Calculated properties

Zr4InAl in P-6m2 | MACE-MPA-0 (machine-learned potential) | shear modulus (Hill average): 49.88 GPa | Young's modulus (Hill average): 128.8 GPa | elastic constant C11: 164.8 GPa | elastic constant C12: 84.82 GPa | elastic constant C13: 54.42 GPa | elastic constant C33: 206.9 GPa
Cu2NiI4 in I-42m | MACE-MPA-0 (machine-learned potential) | shear modulus (Hill average): 8.99 GPa | Young's modulus (Hill average): 23.12 GPa | highest zone-centre vibration of the computed cell: 169.8 cm⁻¹ | Poisson's ratio (Hill average): 0.286 | longitudinal speed of sound in a polycrystal: 2.395 km/s | transverse speed of sound in a polycrystal: 1.312 km/s
BaEu5Ca2Mg4 in I4/mmm | MACE-MPA-0 (machine-learned potential) | shear modulus (Hill average): 10.76 GPa | Young's modulus (Hill average): 26.68 GPa | highest zone-centre vibration of the computed cell: 162.7 cm⁻¹ | Poisson's ratio (Hill average): 0.240 | longitudinal speed of sound in a polycrystal: 2.812 km/s | transverse speed of sound in a polycrystal: 1.644 km/s
ScBrI2 in Cm | LDA | shear modulus (Hill average): 3.42 GPa | Young's modulus (Hill average): 9.22 GPa | Poisson's ratio (Hill average): 0.348